crystal, symmetry, method, remark, energy of mixing from IrO2 and WO2 in the P42/mnm structure [meV/atom]
Ir3WO8, #71, vdW-DF-cx, doubtful: it includes the strain energy of another functional's geometry, -5.741